DFT results

r²SCAN, against HSE06's band edges run on normal spinel MgIn₂O₄, hydrogen interstitial (Hᵢ) finished: formation energy of H_i⁺ at the VBM relative to H₂ gas = -1.53 eV
r²SCAN, against HSE06's band edges run on ordered In₀.₇₅Al₁.₂₅O₃ (Ia3̄d), hydrogen interstitial (Hᵢ) finished: formation energy of H_i⁺ at the VBM relative to H₂ gas = -1.91 eV